Computed values

formula & symmetry & system & experiment & method & remark & result \\
\hline
LiTmZrSe4 & P4122 & - & - & r2SCAN+rVV10 & - & cell volume per atom 25 Å³ per atom \\
Sr₃Bi₄O₉ & P3 & - & - & r2SCAN+rVV10, with faces that a learned potential relaxed and DFT didn't & - & energy of formation of a 5 nm nanocrystal based on surface slabs optimised with an ML potential instead of DFT -1.865 eV per atom \\
tellurium(VI) oxide(101̄0) & R3̄c & - & - & DFT-r2SCAN & - & surface energy per unit area 1.4 J m-2 \\
La₂HgO₂ & I4/mmm & - & - & DFT-r2SCAN & - & calculated band-gap energy 0.0 eV \\
NiCu₁₀ZnGe₄(101̄) & P2₁/m & NM calculation & - & DFT-r2SCAN & - & surface energy per unit area 1.1 J m-2 \\
Pt₂Ge₃ & Pnma & - & - & DFT-r2SCAN & - & cell volume per atom 18 Å³ per atom \\
alpha-strontium monohydrogen phosphate & - & - & - & derived from a search for surface states (r2SCAN) & may differ on a face or cut of like energy & semi-local surface gap normalised to the bulk value, Eg,surf/Eg,bulk 97 % \\
SnV₂O₇ & Pa3̄ & - & - & G0W0 with the Bethe-Salpeter equation (from r2SCAN) & - & energy of the lowest-lying direct excitonic state at the G₀W₀+BSE level 3.55 eV \\
thallous tungstate & Pnma & - & Tl2WO4 (hexagonal): density 7.854 g/cm³ & DFT-r2SCAN & - & ρ_calc 7.65 g/cm^3; energy above the lowest-energy combination of other phases 10 meV/atom; cohesive energy per atom 5.09 eV per atom \\
Nb₂S(001) & Fmm2 & - & - & r2SCAN+D4 & - & surface energy per unit area 1.9 J m-2 \\
NbW₃Mo₂(110) & Imma & - & - & DFT-r2SCAN & - & surface energy per unit area 3.5 J m-2 \\
PbSnTe₂ & P4/mmm & - & - & DFT-HSE06 & without spin-orbit coupling & calculated band-gap energy 0.3 eV \\
Sc₃Zr₆C₈ & R3̄ & - & - & DFT-r2SCAN & the magnetic order is undecided & magnetic moment per atom 0.1 Bohr magnetons per atom \\
RbSi₅P₃ & Pmmn & - & - & r2SCAN+rVV10 & - & cell volume per atom 23 Å³ per atom \\
Pd9Zn3B & P-3m1 & compare: mixture & - & BEEF-vdW against the same mixture relaxed again & - & E(compound) − E(competing-phase mixture) in BEEF-vdW 32 meV/atom \\
YAg₃Te₃ & R3̄ & - & - & r2SCAN+rVV10 & - & shallow-donor binding energy in the hydrogenic effective-mass approximation 11.2 meV; effective donor Bohr radius aD 37.1 Å; ε_static (point-charge screening) 17.1 \\